Simulation summary

HSE06 gives BrNSr2 (R-3m, rhombohedral) a theoretical minimum vertical gap between the valence and conduction bands of 2.91 eV and a theoretical electronic band gap Eg with SOC included of 2.89 eV. r2SCAN gives the (10-10) facet of PtTi3N2 (platinum titanium nitride) (P6_3/mmc, hexagonal) (remark: on (10−10), with the saddle 0.70 eV below the gas) a H2O dissociation barrier starting from the gas-phase molecule at the r2SCAN level of 0.00 eV. the study of a defect (r²SCAN, against HSE06's band edges) predicts that substitutional nickel on the tin site in Ca7SnN6 (calcium tin nitride) (Ibam, orthorhombic) has a defect formation enthalpy at mid-gap EF under the growth conditions most favourable to the defect of 1.48 eV. r2SCAN gives Mn5Co4Al9 (C2/m) a density of 5.53 g/cm^3, a cohesive energy of 4.13 eV per atom and a N(EF) of 0.347 per eV per atom. PBEsol predicts that the (101) facet of YRhO3 (yttrium rhodium oxide) (Pnma, orthorhombic) (remark: may be polar) has a surface energy γ of 1.85 J/m2. r2SCAN predicts that a neutral missing tantalum atom in BiTaO4 (bismuth tantalum oxide) (Pnna, orthorhombic) has a M_tot(with vacancy) − M_tot(pristine) of 1 μ_B. r²SCAN+rVV10 gives ScNbTe5 (scandium niobium telluride) (P2_1/m, monoclinic) a theoretical band gap of 0.00 eV. r2SCAN predicts that the (150) facet of La2Pd4Ga3 intermetallic (Cmce, orthorhombic) has a surface energy γ of 1.10 J/m2. PBEsol predicts that NbMoB (niobium molybdenum boride) (Cmcm, orthorhombic) (face: (0 1 0)) has a contribution of {010} to the surface area of the equilibrium crystal shape (ECS) of 3 %. r2SCAN gives MnCu4 (I4/m) a maximum local magnetic moment of 3.83 μ_B, a magnetic polarization J of 0.78 T, a magnitude of the spin polarization at the Fermi level of 6 % and an energy by which FM order is favored over the best competing order of 112 meV per magnetic atom. HSE06 gives Ba3Al3N5 (barium aluminum nitride) (P-1, triclinic) a formation energy from the elements of -1.02 eV per atom. HSE06 gives CrDyO4 zircon (remark: 4f moments left out) a magnetic moment of 0.17 Bohr magnetons per atom.